bixbyite indium sesquioxide [Ia3̄, No. 206], point defect Br(O), charge +2, spin 1/2, about C1 symmetry, nucleus: In with 5 O at 2.06 to 2.22 Å and 1 Br at 2.97 Å, 5.12 Å from the atom with the most spin / HSE06 (remark: the isotropic part lacks core polarization) / ¹¹⁵In hyperfine A-tensor eigenvalue with the smallest absolute value -41.1 MHz / ¹¹⁵In A-tensor principal component (middle in magnitude) -47.5 MHz / largest-magnitude principal component of the indium-115 hyperfine interaction -48.0 MHz
monoclinic gallia, nearest-neighbor In(Ga)–v(O) pair, charge +1, spin 1/2, on the Ga site with 4 O at a mean 1.84 Å and the O site with 3 Ga at a mean 1.91 Å, about Cs symmetry, nucleus: In with 3 O at 2.05 to 2.07 Å, part of the defect and with the most spin / HSE06 (remark: this charge is never the stable one; the isotropic part lacks core polarization) / ¹¹⁵In hyperfine A-tensor eigenvalue with the smallest absolute value 4477 MHz / ¹¹⁵In A-tensor principal component (middle in magnitude) 4482 MHz / largest-magnitude principal component of the indium-115 hyperfine interaction 4839 MHz
cubic indium(III) phosphide [F4̄3m, No. 216], point defect Hᵢ, charge 0, spin 1/2, about C3v symmetry, nucleus: In with 4 P at 2.54 to 2.57 Å and 1 H at 2.77 Å, 4.22 Å from the atom with the most spin, mean of 3 alike / HSE06 (remark: this charge is never the stable one; the isotropic part lacks core polarization) / ¹¹⁵In hyperfine A-tensor eigenvalue with the smallest absolute value 188 MHz / ¹¹⁵In A-tensor principal component (middle in magnitude) 188 MHz / largest-magnitude principal component of the indium-115 hyperfine interaction 205 MHz